Simulation summary

## GaAl2PSb2 (Cm)
DFT (PBEsol) results
remark: without LO-TO splitting
highest zone-center phonon: 405 cm-1

## Zr4CoGa (P4/mcc)
DFT (PBEsol) results
remark: without LO-TO splitting
highest zone-center phonon: 227 cm-1